{"formula": "wurtzite aluminium nitride", "sg": "P63mc", "case": "Cr_Al, charge 0, spin 3/2, about Cs symmetry, nucleus: Cr with 4 N at 1.95 to 1.98 Å, part of the defect and with the most spin", "xc": "r²SCAN on HSE06 geometries", "remark": "transition-metal guests' couplings missed their lab check; the orbital term is left out, and may be large; in a test radical the isotropic part was over 25% off the all-electron value", "isotropic ⁵³Cr hyperfine coupling a [MHz]": 17.7, "axial ⁵³Cr hyperfine coupling b (A∥ = a + 2b) [MHz]": 3.80}
{"formula": "tetragonal strontium titanium trioxide", "case": "Cr_Ti, charge -1, spin 3/2, about C1 symmetry, nucleus: Cr with 6 O at 1.97 to 1.99 Å, part of the defect and with the most spin", "xc": "DD-PBE0 on HSE06 geometries", "remark": "transition-metal guests' couplings missed their lab check; some of the distortion may be the host's own; its structure isn't quite that of the measured centre; the orbital term is left out, and may be large", "isotropic ⁵³Cr hyperfine coupling a [MHz]": 29.4, "axial ⁵³Cr hyperfine coupling b (A∥ = a + 2b) [MHz]": -0.04}